Computed values

vdW-DF-cx gives TaScSr<sub>2</sub>O<sub>6</sub> in P4/mmm, #123 (constrained to the Ba<sub>2</sub>ScTaO<sub>6</sub> lattice) a calculated lowest direct band-gap energy E<sub>dir</sub> of 3.059 eV.

DFT (LDA) predicts that GaAlTe<sub>3</sub> in Cc, #9 (+2% equibiaxial strain in (100)) has a volume of 30.8 Å³/atom.